DFT results

| Formula | Case | Functional | Remark | Site-projected s spin magnetisation (PAW sphere) [electrons] | Spin-up minus spin-down p occupancy of the atom's PAW sphere [electrons] | d contribution to the atomic spin moment inside the PAW sphere [electrons] |
|---|---|---|---|---|---|---|
| amorphous In-Zn-O with In:Zn = 1:3 | In atom (neighbours O at 2.07, 2.14, 2.15, 2.18 and 2.28 Å; H at 2.30 Å; nearest metal Zn at 2.97 Å; 2.3 Å from the defect) at an O vacancy holding two H (charge +1; as two H on metals; the missing O was bonded to 1 In and 3 Zn; nearest metals Zn at 1.9 Å, Zn at 2.1 Å, Zn at 2.2 Å, In at 2.4 Å and Zn at 3.0 Å) | LAK on r2SCAN geometries | a learned potential made the glass; the structure isn't a minimum in HSE06; this form is never the stable one in HSE06 | -0.001 | 0.000 | 0.002 |